{"compound": "clean Mo(110) surface", "system": "reaction MoO2Cl2 → MoO2Cl* + Cl* at a full inhibitor layer of (diethylamino)trimethylsilane (bound by SiMe3(NEt2) → C4H10N* + SiC3H9*; 1.3 per nm²), less one molecule per cell,, 1.54 nm² cell", "method": "r2SCAN+rVV10", "remark": "not checked against measurements", "reaction energy to the adsorbed products, relative to the separated reactants [eV]": -5.83}
{"compound": "wurtzite AlN", "system": "Er dopant on an Al site (Er_Al)", "method": "r2SCAN with HSE06 band edges + a polaron self-interaction correction", "0–0 transition energy for electron capture starting from charge state +1 [eV]": 5.16, "relaxation energy for electron capture in charge state +1 [eV]": 0.63, "mean phonon energy of the q → q − 1 electron-capture transition with q = +1 [meV]": 72, "lower bound on the HR factor for electron capture at charge +1": 8.7, "classical energy barrier to non-radiative electron capture by the defect in charge state +1 [eV]": 8.20, "luminescence band width at room temperature for capture of an electron by the defect with charge +1 [eV]": 0.53}